Simulation summary

Compound, Symmetry, Theory, Remark, Bulk over shear modulus, Longitudinal sound speed [km/s], Transverse sound speed [km/s], Mean sound speed [km/s], Debye temperature [K], Minimum lattice thermal conductivity [W/(m K)]
HoMn2Si2, "I4/mmm, tetragonal", r2SCAN meta-GGA, "metallic, and in good metals electrons carry most of the heat", 1.46, 5.98, 3.57, 3.96, 471, 1.2